Calculated properties

The reaction O-[C6H15Si]* + MoCl5 → O-MoCl4* + [C6H15Si]Cl at a full inhibitor layer of butyl(dimethylamino)dimethylsilane (bound by SiMe2(nBu)(NMe2) + H* → SiC6H15* + C2H7N; 2.1 per nm²) on amorphous SiO2 with 4.1 OH per nm² (1.45 nm² cell, gas at 10 Pa) was studied in transition-state theory on optB88-vdW//r2SCAN+rVV10 (remark: not checked against measurements; an unconfirmed saddle; one patch of a glass that a learned potential made; the slab has a lower form; with estimated vibrations), where its log10 of the rate constant of the reaction from the adsorbed state in s⁻¹ (400 °C) equals -5.2.
The reaction AcOH → OAc* + H* (by O-H scission, opening one of the surface's Si-N bonds; AcOH = acetic acid) on β-Si3N4(0001) with 6.0 × 10¹⁴ cm⁻² OH and 6.0 × 10¹⁴ cm⁻² NH (surface cell area 1.50 nm², p = 10 Pa) was studied in transition-state theory on rev-vdW-DF2//r2SCAN+rVV10 (remark: this method missed its lab check on sticking probabilities; a higher saddle may lie on the way; a lower path may exist; the slab has a lower form; with estimated vibrations), where its log10 of the rate constant of the reaction from the adsorbed state in s⁻¹ (250 °C) equals -4.9.
The reaction [CH3O3S]* + Hf(NMe2)4 → NMe2* + [CH3O3S]Hf(NMe2)3* (Hf(NMe2)4 = tetrakis(dimethylamido)hafnium) at a full inhibitor layer of methanesulfonic acid (bound by MeSO3H + OH* → CH3SO3* + H2O; 4.2 per nm²), less one molecule per cell, on amorphous HfO2 with 6.7 OH per nm² (1.19 nm² cell, gas at 10 Pa) was studied in transition-state theory on optB88-vdW//r2SCAN+rVV10 (remark: not checked against measurements; from a constrained structure, not a true saddle; one patch of a glass that a learned potential made; the reference layer relaxed to a lower form; with estimated vibrations), where its log10 of the rate constant of the reaction from the adsorbed state in s⁻¹ (250 °C) equals -0.3.